formula  space group  system  functional  remark  result
Cs2AgIrCl6  Fm-3m  (110) surface, 7.1 Å film  DFT-HSE06  -  specific surface energy 0.20 J m⁻²
SiP2O7  P21/c  Si-site Bi, 1 in 4  r2SCAN+D3(BJ)  -  total spin moment m_s of the cell 1 Bohr magnetons; max. atomic spin moment m_s 0.194 Bohr magnetons
Ag3CuIn8  P422  neutral In vacancy, 24-atom cell, from the pure elements  DFT-PBEsol  -  E_form 0.86 eV
Pd4Cu3As  I4/mmm  neutral Pd-on-Cu antisite (next to 1 As, 5 Cu and 8 Pd), 32-atom cell  r2SCAN+D3(BJ)-ATM  -  density of electronic states g(E) within roughly 0.4 eV on either side of the Fermi level 0.394 states/eV per atom
MnGaGe  P4/nmm  Mn-site Fe, 1 in 8  DFT-r2SCAN  -  ΔE_sub 0.24 eV
TlSe-type InGaTe2  I4/mcm  (100) surface, 4.1 Å film  DFT-HSE06  -  E_vac − E_CBM 4.44 eV
PdSi2P3  Imm2  P-site S (next to 2 Pd and 2 Si), 1 in 15  DFT-r2SCAN  -  ΔE_sub 0.15 eV
Mg2Cd2STe3  Cm  (010) surface, 11.1 Å film  TASK  -  E_vac − E_CBM 2.66 eV
Ba3VO5  I4/mcm  neutral vacancy on the Ba sublattice (10-fold site), 36-atom cell, from the pure elements  DFT-r2SCAN  -  E_form 2.59 eV
Ba3AuAg3  C2/m  -  DFT-PBEsol  -  min. optical phonon freq. at Γ (imag. as negative) 24.85 cm-1
Hf2ZrC2N  P-3m1  (11-20) surface, 6.5 Å film  DFT-r2SCAN  -  average nearest-neighbor distance 2.135 Å; separation of the film's two opposite outermost atomic planes 4.800 Å; separation of the closest pair of atoms 2.105 Å
HfTi3V6Mo4  Cm  -  DFT-HSE06  -  density of electronic states g(E) within roughly 0.4 eV on either side of the Fermi level 0.900 states/eV per atom
Ni3AuSb8  R-3  -  DFT-PBEsol  -  B_0 100 GPa
ScNi2Ge2  I4/mmm  -  BEEF-vdW  -  density of electronic states g(E) within roughly 0.2 eV on either side of the Fermi level 0.739 states/eV per atom
HfZr2S2TeSe3  Cm  -  MACE-MPA-0 (machine-learned potential)  doubtful: it includes the strain energy of another functional's geometry  formation enthalpy -1.32 eV atom⁻¹
WPt3  Pmmn  (100) surface, 9.1 Å film  r2SCAN+SOC  -  work function 5.40 eV
Si2GeSn  P2/m  (100) surface, 20.0 Å film, hydrogen-capped  HISS+SOC  -  E_vac − E_CBM 3.73 eV
Au8AgZn5  I-4  Zn-site Mg (site 1 of 2), 1 in 10  r2SCAN+SOC  -  ΔE_sub -0.51 eV
Ta2Co  I4/mcm  Co-site Si, 1 in 8  vdW-DF-cx  -  density of electronic states g(E) within roughly 0.4 eV on either side of the Fermi level 0.938 states/eV per atom
Ni3Ag6Sb2  C2/m  -  BEEF-vdW  -  density of electronic states g(E) within roughly 0.4 eV on either side of the Fermi level 0.512 states/eV per atom
Ba2In5AlGa2  P-4m2  -  TM  doubtful: it includes the strain energy of another functional's geometry  formation enthalpy -0.38 eV atom⁻¹
NiAu3As8  R-3  neutral vacancy on the Au sublattice, 24-atom cell, from the pure elements  rev-vdW-DF2  doubtful: it includes the strain energy of another functional's geometry  E_form 1.26 eV
Fr2AgAsBr6  Fm-3m  Fr-site Ba, 1 in 8  DFT-r2SCAN  doubtful  ΔE_sub -1.60 eV
Ir2PtNiAl4  P4mm  neutral Ni on the Ir site (8-fold site), 32-atom cell  DFT-HSE06  -  density of electronic states g(E) within roughly 0.4 eV on either side of the Fermi level 0.217 states/eV per atom